Ag4Al (Immm), at 10 GPa by PET-OMAD-S (machine-learned potential) (remark: without LO-TO splitting) => maximum zone-center phonon frequency (no LO-TO splitting) 257 1/cm
BeSTe2Zn2 (P6_3mc, #186) by TASK => theoretical Eg (direct) 1.737 eV
Cr3S3Se3V (P1, #1) by HISS (remark: not the ground state) => electron effective mass m* 0.41 m0
silver gallium diselenide (P-4m2, #115) by RPA@r²SCAN => ΔHf -0.51 eV per atom; vs measured: AgGaSe2 (I-42d): formation enthalpy = -239.4 kJ/mol (298 K, EMF)
AlPSi (P3m1, #156), -4.5% biaxial strain in the (0001) plane by PBEsol+D3(BJ) => V/N 18.7 Å3/atom
disodium disulfide (C2/m, #12) by DFT-r2SCAN => Tr(κL)/3 at 300 K 3.026 W m-1 K-1, directionally averaged lattice thermal conductivity at 300 K without isotope scattering 3.030 W m-1 K-1
AsGaInSb (P3m1, #156) by WC (remark: doubtful: it includes the strain energy of another functional's geometry) => ΔHf -0.11 eV per atom
AgAu3InLa (R3m, #160) by MACE-MPA-0 (machine-learned potential) => V/N 21.6 Å3/atom
Sn3PtS4Se4 (P3m1) by DFT (LDA) => theoretical Eg (direct) 1.124 eV
Mg4O8SiSn (I-4, #82) by DFT-r2SCAN => static dielectric constant ε0 8.7
ordered W0.75Mo0.25Se2 (P-6m2, #187), -2.4% biaxial strain in the (0001) plane by rVV10 (remark: without LO-TO splitting) => maximum zone-center phonon frequency (no LO-TO splitting) 336 1/cm
Al4FeNi3 (P4/mmm, #123), +1.2% biaxial strain in the (100) plane by PET-OMAD-S (machine-learned potential) => minimum optical phonon frequency ω_min at the Γ point (imaginary modes negative) 118.2 1/cm
ordered Mg0.5Zn0.5Te (I-42d, #122), +1% biaxial strain in the (110) plane by SG4 => V/N 30.8 Å3/atom
CGeW2 (P6_3/mmc, #194) by DFT-r2SCAN => electronic density of states near the Fermi level (within about 0.2 eV) 0.460 states/eV per atom
SC16 gallium(III) arsenide (Pa-3, #205), +3% uniaxial strain along [001] by DFT-HSE06 => E(ε) − E(0) 6.814 meV atom⁻¹, uniaxial stress (tension positive) 3.465 GPa
magnesium carbodiimide (R-3m, #166), +0.75% shear strain between [11-20] and [1-100] by DFT-PBEsol => minimum optical phonon frequency ω_min at the Γ point (imaginary modes negative) 253.4 1/cm, average electronic part of the relative permittivity 3.420, static refractive index n(0) averaged over directions 1.849